Q: What does rev-vdW-DF2 give for CdGe$_{2}$ZnSe$_{4}$ (space group P4mm) (at 3 GPa)?
A: The density ρ is 5.992 g/cm3, the average nearest-neighbor distance is 2.632 Å and the mean Se-site bond distance (CN = 4) is 2.668 Å.

Task: estimate the PBE+U result for Ca2LuNi3O7 (space group Pmmm).
Answer: mean atomic volume 12.2 Å3/atom